Calculated properties

the gas-phase reaction GeMe(NH2)3 → GeMe(NH2)2 + NH2 was studied in a collision-limit estimate on ωB97M-V//PBE0-D3(BJ) (remark: not checked against measurements), where its log10 of an upper bound on the high-pressure rate constant in s⁻¹ (200 °C) equals -21.2, its log10 of an upper bound on the high-pressure rate constant in s⁻¹ (300 °C) equals -14.2 and its log10 of an upper bound on the high-pressure rate constant in s⁻¹ (400 °C) equals -9.3.

Within a collision-limit estimate on r2SCAN-D4//PBE0-D3(BJ), the gas-phase reaction ReO3(NH2) → ReO3 + NH2 (remark: not checked against measurements) is found to have a log10 of an upper bound on the high-pressure rate constant in s⁻¹ (200 °C) of -24.6, a log10 of an upper bound on the high-pressure rate constant in s⁻¹ (300 °C) of -17.2 and a log10 of an upper bound on the high-pressure rate constant in s⁻¹ (400 °C) of -12.0.

Within a collision-limit estimate on PBE0-D3(BJ), the gas-phase reaction SeCl(NMe2) → SeCl + NMe2 (remark: not checked against measurements) is found to have a log10 of an upper bound on the high-pressure rate constant in s⁻¹ (200 °C) of -6.1, a log10 of an upper bound on the high-pressure rate constant in s⁻¹ (300 °C) of -1.9 and a log10 of an upper bound on the high-pressure rate constant in s⁻¹ (400 °C) of 1.1.

Within a collision-limit estimate on r2SCAN-D4//PBE0-D3(BJ), the gas-phase reaction GaMe2(SiH3) → GaMe2 + SiH3 (remark: not checked against measurements) is found to have a log10 of an upper bound on the high-pressure rate constant in s⁻¹ (200 °C) of -12.3, a log10 of an upper bound on the high-pressure rate constant in s⁻¹ (300 °C) of -7.1 and a log10 of an upper bound on the high-pressure rate constant in s⁻¹ (400 °C) of -3.5.

the gas-phase reaction [In(OEt)]2 → 2 In(OEt) was studied in a collision-limit estimate on ωB97M(2)//PBE0-D3(BJ) (remark: not checked against measurements), where its log10 of an upper bound on the high-pressure rate constant in s⁻¹ (200 °C) equals 1.4, its log10 of an upper bound on the high-pressure rate constant in s⁻¹ (300 °C) equals 4.4 and its log10 of an upper bound on the high-pressure rate constant in s⁻¹ (400 °C) equals 6.5.

Within a collision-limit estimate on PBE0-D3(BJ), the gas-phase reaction AsH2(NEt2) → AsH2 + NEt2 (remark: not checked against measurements) is found to have a log10 of an upper bound on the high-pressure rate constant in s⁻¹ (200 °C) of -4.1, a log10 of an upper bound on the high-pressure rate constant in s⁻¹ (300 °C) of -0.2 and a log10 of an upper bound on the high-pressure rate constant in s⁻¹ (400 °C) of 2.6.

the gas-phase reaction Cu(allyl)2 → Cu(allyl) + allyl was studied in a collision-limit estimate on r2SCAN-D4//PBE0-D3(BJ) (remark: not checked against measurements), where its log10 of an upper bound on the high-pressure rate constant in s⁻¹ (200 °C) equals -0.6, its log10 of an upper bound on the high-pressure rate constant in s⁻¹ (300 °C) equals 2.7 and its log10 of an upper bound on the high-pressure rate constant in s⁻¹ (400 °C) equals 5.1.

the gas-phase reaction Al(SMe)3 → Al(SMe)2 + SMe was studied in a collision-limit estimate on PBE0-D3(BJ) (remark: not checked against measurements), where its log10 of an upper bound on the high-pressure rate constant in s⁻¹ (200 °C) equals -19.6, its log10 of an upper bound on the high-pressure rate constant in s⁻¹ (300 °C) equals -12.7 and its log10 of an upper bound on the high-pressure rate constant in s⁻¹ (400 °C) equals -7.9.

the gas-phase reaction B(SiMe3)3 → B(SiMe3)2 + SiMe3 was studied in a collision-limit estimate on CCSD(T)//PBE0-D3(BJ) (remark: not checked against measurements), where its log10 of an upper bound on the high-pressure rate constant in s⁻¹ (200 °C) equals -17.3, its log10 of an upper bound on the high-pressure rate constant in s⁻¹ (300 °C) equals -10.6 and its log10 of an upper bound on the high-pressure rate constant in s⁻¹ (400 °C) equals -5.9.

Within a collision-limit estimate on ωB97M(2)//PBE0-D3(BJ), the gas-phase reaction P(iPr)3 → P(iPr)2 + iPr (remark: not checked against measurements) is found to have a log10 of an upper bound on the high-pressure rate constant in s⁻¹ (200 °C) of -10.4, a log10 of an upper bound on the high-pressure rate constant in s⁻¹ (300 °C) of -5.0 and a log10 of an upper bound on the high-pressure rate constant in s⁻¹ (400 °C) of -1.2.

the gas-phase reaction SnH3(OtBu) → SnH2(OtBu) + H was studied in a collision-limit estimate on CCSD(T)//PBE0-D3(BJ) (remark: not checked against measurements), where its log10 of an upper bound on the high-pressure rate constant in s⁻¹ (200 °C) equals -17.7, its log10 of an upper bound on the high-pressure rate constant in s⁻¹ (300 °C) equals -11.7 and its log10 of an upper bound on the high-pressure rate constant in s⁻¹ (400 °C) equals -7.4.

Within a collision-limit estimate on PBE0-D3(BJ), the gas-phase reaction SiMe3F → SiMe3 + F (remark: not checked against measurements) is found to have a log10 of an upper bound on the high-pressure rate constant in s⁻¹ (200 °C) of -53.2, a log10 of an upper bound on the high-pressure rate constant in s⁻¹ (300 °C) of -40.9 and a log10 of an upper bound on the high-pressure rate constant in s⁻¹ (400 °C) of -32.2.

Within a collision-limit estimate on PBE0-D3(BJ), the gas-phase reaction SnMe3(CF3) → SnMe3 + CF3 (remark: not checked against measurements) is found to have a log10 of an upper bound on the high-pressure rate constant in s⁻¹ (200 °C) of -11.7, a log10 of an upper bound on the high-pressure rate constant in s⁻¹ (300 °C) of -6.3 and a log10 of an upper bound on the high-pressure rate constant in s⁻¹ (400 °C) of -2.5.

Within a collision-limit estimate on r2SCAN-D4//PBE0-D3(BJ), the gas-phase reaction BH2(NMe2) → BH2 + NMe2 (remark: not checked against measurements) is found to have a log10 of an upper bound on the high-pressure rate constant in s⁻¹ (200 °C) of -38.1, a log10 of an upper bound on the high-pressure rate constant in s⁻¹ (300 °C) of -28.1 and a log10 of an upper bound on the high-pressure rate constant in s⁻¹ (400 °C) of -21.0.

the gas-phase reaction Cu(hfac)(PF3) → Cu(hfac) + PF3 (hfac: hexafluoroacetylacetonato) was studied in a collision-limit estimate on r2SCAN-D4//PBE0-D3(BJ) (remark: not checked against measurements), where its log10 of an upper bound on the high-pressure rate constant in s⁻¹ (200 °C) equals -1.3, its log10 of an upper bound on the high-pressure rate constant in s⁻¹ (300 °C) equals 2.1 and its log10 of an upper bound on the high-pressure rate constant in s⁻¹ (400 °C) equals 4.5.

the gas-phase reaction Y(dmamp)3 → Y(dmamp)2 + dmamp (dmamp: 1-dimethylamino-2-methyl-2-propoxo) was studied in a collision-limit estimate on ωB97M-V//PBE0-D3(BJ) (remark: not checked against measurements; the functionals disagree widely), where its log10 of an upper bound on the high-pressure rate constant in s⁻¹ (200 °C) equals -39.2, its log10 of an upper bound on the high-pressure rate constant in s⁻¹ (300 °C) equals -28.5 and its log10 of an upper bound on the high-pressure rate constant in s⁻¹ (400 °C) equals -21.0.